Calculated properties

At the CCSD(T)//ωB97X-D3(BJ) level, the reaction Cu(OH)₂(g) + e⁻ → Cu(OH)⁻(g) + OH(g) (remark: not checked against measurements) shows an Eth (thermochemical, 0 K) of 1.98 eV. At the ωB97M-V//ωB97X-D3(BJ) level, the gas-phase electron-impact dissociative ionization OsF₆ + e⁻ → F⁺ + OsF₅ + 2e⁻ (remark: not checked against measurements) shows an Eth (thermochemical, 0 K) of 20.69 eV. According to CCSD(T)//ωB97X-D3(BJ), the gas-phase electron-impact dissociative ionization PdOF + e⁻ → O⁺ + PdF + 2e⁻ (remark: not checked against measurements) has an Eth (thermochemical, 0 K) of 16.39 eV. At the ωB97M-V//ωB97X-D3(BJ) level, the gas-phase dissociative ionization e⁻ + TiEt → Ti⁺ + C2H5 + 2 e⁻ (remark: not checked against measurements; unsure, as CCSD(T) disagrees) shows an Eth (thermochemical, 0 K) of 8.41 eV.